Formula; Case; Theory; Remark; Result
Si–N bond-breaking reaction between H₃PO₄ and Si(NH₂)₂F-NHSiH₃ (silicon nitride in the cluster approximation) under aqueous conditions; associative attack at 1 molar etchant, with 4 more water molecules included explicitly; ωB97M-V/SMD//B3LYP-D4; this method missed its lab check; "electronic energy of the pre-reaction complex with respect to the separated reactants -60.0 kJ mol⁻¹; electronic energy change from the separated reactants to the first transition state (forming the Si-O bond) -59.2 kJ mol⁻¹; electronic energy of formation of the first intermediate (adduct) from the isolated reactants -115.8 kJ mol⁻¹; ΔE_elec of transition state TS2 (2-fold H transfer) vs. separated reactants -84.4 kJ mol⁻¹; electronic energy change on forming the second intermediate (an adduct) from the isolated reactants -141.9 kJ mol⁻¹; electronic energy of the third transition state (formation of the Si–O bond) with respect to the isolated reactants -120.3 kJ mol⁻¹"
wet-etch step in which aqueous OH⁻ breaks the Si-O bond of the SiO₂ cluster model Si(OH)F₂-OSiH₃; associative attack at 1 molar etchant, with 3 more water molecules included explicitly; ωB97M-V/SMD//B3LYP-D4; this method missed its lab check; "electronic energy of the pre-reaction complex with respect to the separated reactants -107.4 kJ mol⁻¹; electronic energy change from the isolated reactants to the first TS (silicon–oxygen bond formation and 2 hydrogen transfers) -57.3 kJ mol⁻¹; relative electronic energy of the adduct intermediate (separated reactants set to zero) -139.4 kJ mol⁻¹; Eel(TS2, Si–O cleavage) − Eel(separated reactants) -74.8 kJ mol⁻¹; electronic energy of the post-reaction complex with respect to the separated reactants -131.1 kJ mol⁻¹"